Calculated properties

adsorbed atomic Cl on Al-terminated Ni2Al3(10-11)
functional: detailed balance with unit sticking on optB88-vdW//rev-vdW-DF2
remark: the same calculation in rev-vdW-DF2 missed its lab check on binding energies
common logarithm of the desorption rate coefficient k_des in s⁻¹ at 200 °C: -31.8
common logarithm of the desorption rate coefficient k_des in s⁻¹ at 300 °C: -23.8
common logarithm of the desorption rate coefficient k_des in s⁻¹ at 400 °C: -18.2

substrate-free ZrO2 film with a thickness of 6 cation layers, cut parallel to the (010) plane of the polar Pca21 crystal, polarization along c, 2×1 supercell, unpassivated, 1 Ge on Zr sites per 54 Å², in the surface cation layer
functional: r2SCAN on r2SCAN+rVV10 geometries
remark: the same calculation in r2SCAN+rVV10 missed its lab check
Ge segregation energy relative to the film centre, negative when favourable: -0.471 eV per Ge

amorphous In-Ga-Zn oxide (In:Ga:Zn = 1:1:4), O atom (bonded to 2 In and 2 Zn; 2.92 Å from the defect) at interstitial H (charge -1; as H on metal; nearest metals Zn at 1.6 Å, Zn at 1.7 Å, Ga at 3.0 Å, Ga at 3.1 Å and Zn at 3.6 Å)
functional: HSE06 on r2SCAN geometries
remark: such values missed their lab check; a learned potential made the glass; usually not the lowest form at this charge
electric quadrupole coupling constant C_Q of the O-17 nucleus: -2.02 MHz

gaseous CHF2CN, name: difluoroacetonitrile
functional: binary-encounter-Bethe (BEB) theory on G0W0 levels//ωB97X-D3(BJ)
remark: not checked against measurements
position of the maximum in the electron ionisation cross-section: 102 eV

hydrogen-passivated Si(100)-2×1 surface with a single H on every dimer atom, Co atom (in C2HCoO2; bonded to H and 2 C, and to 3 Si of the surface) of the adsorbed product of the step Si-H* + CoCp(CO)2 → Si-Co(CO)2* + CpH, coverage 0.85 × 10¹⁴ cm⁻²
functional: r2SCAN+rVV10
remark: the product may have lower forms
internuclear distance of the cobalt-hydrogen bond: 1.61 Å
d_min(Co–C): 1.74 Å
longest Co–C bond length: 1.76 Å
shortest adsorbate–surface Co–Si distance: 2.25 Å
maximum Co–Si bond distance to the substrate: 2.38 Å
z coordinate relative to the highest non-hydrogen atom of the slab without adsorbate: 1.1 Å

hydroxylated α-Al2O3 (0001) facet with bridge-bonded OH at a surface concentration of 15.3/nm², C atom (in C4H13AlN; bonded to 3 H and N; one of 2 alike) of the adsorbed product of the step O-H* + AlH3(NEtMe2) → O-AlH2(NEtMe2)* + H2, coverage 0.73 × 10¹⁴ cm⁻²
functional: HSE06 ΔSCF on r2SCAN+rVV10 geometries
remark: not checked against measurements; the product may have lower forms
core-level C 1s binding-energy shift (relative to C bonded to 3 H and N in gaseous AlH3(NEtMe2)): -1.81 eV

a-In-Ga-O (cation ratio In:Ga = 2:1), O atom (bonded to 3 In and 1 Ga; 3.22 Å from the defect) at an O vacancy (charge 0; the missing O was bonded to 3 In and 1 Ga; nearest metals In at 2.0 Å, In at 2.1 Å, In at 2.1 Å, Ga at 2.3 Å and Ga at 4.0 Å)
functional: r2SCAN
remark: not checked against measurements; a learned potential made the glass; it may ionize in a larger cell; with the core hole its sign may differ
initial-state ΔBE(O 1s) vs. the O mean in the defect-free film: 0.24 eV
initial-state O 1s core-level shift (CLS) from the same atom's binding energy in the pristine structure: 0.13 eV

a-Ga-Zn-O (cation ratio Ga:Zn = 5:1), O atom (bonded to 3 Ga at 1.84 to 2.07 Å), quenched sample no. 7, free of defects
functional: r2SCAN
remark: such values missed their lab check; a learned potential made the glass
electric quadrupole coupling constant C_Q of the O-17 nucleus: 5.16 MHz
EFG tensor asymmetry: 0.19